AgCs$_{2}$Cl$_{7}$ in I4/mmm, no. 139 by DFT (PBEsol) -> lowest optical phonon at the zone centre (negative if imaginary) 33.71 cm⁻¹
LaLuO3 in P63/mmc by r2SCAN+rVV10 -> formation energy -3.80 eV per atom
carbon dioxide (CO$_{2}$) in P4$_{2}$/mnm, no. 136, at a pressure of 4 GPa by TPSSh -> computed smallest direct gap 8.765 eV
LaAlPAs in Cm by r2SCAN meta-GGA -> electron effective mass 0.39 electron masses
BeNa$_{2}$GeS$_{4}$ in I-4, no. 82 by r2SCAN meta-GGA -> static dielectric constant 8.7
CaMgGa3 in I-4m2 by HSE06 hybrid DFT (remark: doubtful: it includes the strain energy of another functional's geometry) -> formation energy -0.40 eV per atom
InHf in P4/nmm, no. 129 by r2SCAN meta-GGA (remark: doubtful) -> Drude plasma energy (along c) 3.541 eV, resistivity times mean free path, ρλ (along c) 25.12 10⁻¹⁶ Ω m²
Ca2LaTaO6 in R-3, -1.6% biaxial strain in the (0001) plane by r2SCAN+rVV10 -> volume 14.1 Å³ per atom